Computed values

K2MgH3F (Immm), (001) surface, 13.3 Å film by r2SCAN+D4 -> specific surface energy 0.19 J/m²
LuSF (#166), (11-20) surface, 7.8 Å film by HSE -> computed band gap 3.72 eV
Np (P4/nmm), (100) surface, 11.4 Å film by LDA+SOC (remark: doubtful: it includes the strain energy of another functional's geometry) -> specific surface energy 2.39 J/m²
Ti-W-Co-Pt compound TiWCoPt (#47), V_Pt (q = 0) defect, 32-atom cell by LDA -> density of states N(E) averaged over approximately E_F ± 0.4 eV 0.995 states/eV per atom